{"compound": "protoenstatite (MgSiO3)", "method": "DD-RSH-CAM", "theoretical E_g^dir − E_g (DD-RSH-CAM) [eV]": 0.00}
{"compound": "beta-Ca2SiO4", "method": "DD-RSH-CAM", "theoretical E_g^dir − E_g (DD-RSH-CAM) [eV]": 0.00}